baddeleyite-type hafnium oxide, interstitial Ru atom (Ru_i), +1 charge state, S = 1/2, near-Ci symmetry by PBEsol on HSE06 geometries -> N↑ − N↓ summed over all Hf atoms 0.00 electrons, N↑ − N↓ summed over all O atoms 0.20 electrons, N↑ − N↓ summed over all Ru atoms 0.80 electrons